DFT results

Formula & Space group & Case & Theory & Result \\
\hline
Mg2TaPd3 & P4/mmm & - & DFT-LDA & density of states within about 0.4 eV of the Fermi energy 0.457 states/eV per atom \\
LiAu2 & No. 227 & - & BLYP & density of states within about 0.4 eV of the Fermi energy 0.284 states/eV per atom \\
LaYPt4Ga4 & P4mm & 1 + 1 superlattice & WC & density of states within about 0.4 eV of the Fermi energy 0.580 states/eV per atom \\
HfSnTe4 & No. 156 & 2/2 superlattice & GGA-PBEsol & density of states within about 0.4 eV of the Fermi energy 0.426 states/eV per atom \\
RhPt2Al2 & No. 65 & - & GGA-PBEsol & density of states within about 0.4 eV of the Fermi energy 0.273 states/eV per atom \\
MnPd2Si & Cmcm & - & r²SCAN & density of states within about 0.4 eV of the Fermi energy 0.303 states/eV per atom; spin polarisation near the Fermi level -8.31 %; max. atomic spin moment ms 4.038 μ_B \\
WC-type tantalum monocarbide & - & - & DFT-LDA & density of states within about 0.4 eV of the Fermi energy 0.750 states/eV per atom \\
Fe2Pd3Au & No. 65 & - & r²SCAN & density of states within about 0.4 eV of the Fermi energy 0.618 states/eV per atom; spin polarisation near the Fermi level -58.24 %; max. atomic spin moment ms 3.311 μ_B \\